Task: estimate the r2SCAN+D4 result for C6H5BrN2 (No. 2) (P = 2 GPa) (remark: doubtful).
Answer: electron band mass 2.08 mₑ

Task: estimate the rVV10 result for C10H8N2 (No. 14).
Answer: electron band mass 4.79 mₑ

Q: What does N12 give for C2H8ZnN2O4Te2 (No. 14) (P = 8 GPa) (remark: doubtful)?
A: The electron band mass is 0.97 mₑ.

Q: What does PBEsol give for AgAlGeS4 (No. 1) (remark: doubtful: the gap is so narrow that the bands may be inverted)?
A: The electron band mass is 1.50 mₑ.

Q: What does LDA give for C6H5NO3 (No. 11) (P = 2 GPa)?
A: The electron band mass is 1.89 mₑ.

Task: estimate the HSE06+D3 result for tetrachlorosilane (No. 217) (P = 1 GPa).
Answer: electron band mass 0.63 mₑ

Task: estimate the HSEsol result for tantalum dioxide (No. 88) (under +4.5% shear between [110] and [001]).
Answer: electron band mass 1.10 mₑ

Task: estimate the PBEsol result for germania (No. 61).
Answer: electron band mass 0.23 mₑ

Task: estimate the LDA+SOC result for As2SSe2 (No. 12) (P = 0.5 GPa).
Answer: electron band mass 0.13 mₑ

Q: What does r2SCAN+D3(BJ) give for In3GaS4 (No. 8)?
A: The electron band mass is 0.19 mₑ.

Task: estimate the rVV10 result for C14H18Au2Cl4N2 (No. 12) (remark: doubtful).
Answer: electron band mass 1.26 mₑ

Q: What does PBEsol give for Cs2NaYbCl6 (No. 225) (under biaxial strain of -1.2% in the (001) plane)?
A: The electron band mass is 1.09 mₑ.

Task: estimate the PBEsol result for ilmenite-type ZnSnO3 (R-3) (+0.5% uniaxial strain along [0001]).
Answer: electron band mass 0.19 mₑ

Q: What does LDA give for PbNi2Br6 (No. 162) (remark: doubtful: the gap is so narrow that the bands may be inverted)?
A: The electron band mass is 1.21 mₑ.

Task: estimate the r2SCAN result for Sc3Ga2Al2N7 (No. 160) ([11-20] axis strained uniaxially by -1.2%) (remark: doubtful).
Answer: electron band mass 0.44 mₑ

Q: What does SG4 give for LiNbCoAl (No. 216)?
A: The electron band mass is 0.28 mₑ.

Task: estimate the AM05 result for cubic calcium metasilicate perovskite (No. 221) (P = 3 GPa).
Answer: electron band mass 0.40 mₑ

Task: estimate the LDA result for CH7N7O4 (No. 7) (under biaxial strain of +3.6% in the (001) plane) (remark: doubtful).
Answer: electron band mass 8.30 mₑ

Q: What does GLLB-SC give for PbMg2Se2Te (No. 71) (ε = +2.25% along [001], all other strain components zero)?
A: The electron band mass is 0.37 mₑ.

Task: estimate the r2SCAN result for digallium tritelluride (No. 109).
Answer: electron band mass 0.38 mₑ
As measured, Ga2Te3 (α, cubic, F-43m) has an electron mass of 0.39 m_e.

Task: estimate the PBEsol+U result for CaZnO2 (Pmmn).
Answer: electron band mass 0.30 mₑ

Q: What does rev-vdW-DF2 give for ZrS2I2 (No. 2) (remark: doubtful)?
A: The electron band mass is 1.75 mₑ.

Q: What does LDA give for chalcopyrite silver gallium telluride (under biaxial strain of +0.5% in the (001) plane) (remark: doubtful: the gap is so narrow that the bands may be inverted)?
A: The electron band mass is 0.03 mₑ.

Task: estimate the PBEsol+D3 result for La4SeS3O4 (No. 8) (P = 2 GPa).
Answer: electron band mass 0.50 mₑ